Sm2Si2O7 (P21/c): theory against experiment

Density: expt.: 5.2 g/cm³ (monoclinic); 5.11 g/cm³ (type G (pseudo-orthorhombic, P21/n), powder, 293 K, pycnometer); 5.23 g/cm³ (type G (pseudo-orthorhombic, P21/n), powder, X-ray density) | calculated: DFT-r2SCAN 5.89 g/cm³